indium orthoniobate (InNbO4) in P2/c
functional: r²SCAN+rVV10
shear modulus: 69 GPa
Young's modulus: 184 GPa

MgGa2Se2S2 in R-3m
functional: r²SCAN+rVV10
density: 4.07 g/cm³
energy above competing phases: -12 meV/atom
cohesive energy: 3.82 eV/atom